Crystal; Space group; Theory; Bulk modulus [GPa]
Zn3HgSSeTe2; Cm; PET-OMAD-S (machine-learned potential); 54
PbCd3Zn2Se6; Cm; PET-OMat-S (machine-learned potential); 36
NiAg2In; I4/mmm; DFT (PBEsol); 126
Ru2ZrN; Cmmm; MACE-MPA-0 (machine-learned potential); 190
Ti2YS; R3m; SevenNet-l3i5 (machine-learned potential); 66
CoSnSi; F-43m; DFT (PBEsol); 133
Ca3Se2Te; P-3m1; DFT (PBEsol); 48
SnTiSiGeO7; P1; DFT (PBEsol); 108